| crystal | symmetry | system | method | result |
|---|---|---|---|---|
| Ti2VSi2Ge | Cmmm | - | LDA | theoretical band gap 0.00 eV |
| GeSi7 | Pmm2 | +3% uniaxial strain along [001], other dimensions held | M06-2X | theoretical smallest direct gap 3.376 eV |